DFT results

transition-state theory on rev-vdW-DF2//r²SCAN+rVV10 gives bis(cyclopentadienyl)dihydridomolybdenum adsorbed on a full inhibitor layer of bis(dimethylamino)dimethylsilane (bound by SiMe2(NMe2)2 + H* → SiC4H12N* + C2H7N; 2.1 per nm²) on amorphous SiO2 with 4.1×10¹⁴ OH/cm² (1.45 nm² cell, gas at 10 Pa) (remark: not checked against measurements; one patch of a glass that a learned potential made; the slab has a lower form; with estimated vibrations) a base-10 logarithm of the equilibrium fractional coverage of the intact adsorbate at 250 °C, without reactions of -6.6. transition-state theory on rev-vdW-DF2//r²SCAN+rVV10 predicts that the reaction O-H* + Si(OEt)4 → O-Si(OEt)3* + EtOH (first ligand exchange) on a-InGaZnO4 surface, OH coverage 6.9 nm⁻² (1.16 nm² cell) (remark: r2SCAN+rVV10 missed its lab check on barriers; a more strongly bound state lies off this path; one patch of a glass that a learned potential made) has a log k (base 10, s⁻¹) referenced to the adsorbed state, T = 100 °C of 3.8, a log k (base 10, s⁻¹) referenced to the adsorbed state, T = 200 °C of 5.5, a log k (base 10, s⁻¹) referenced to the adsorbed state, T = 300 °C of 6.6 and a log k (base 10, s⁻¹) referenced to the adsorbed state, T = 400 °C of 7.4.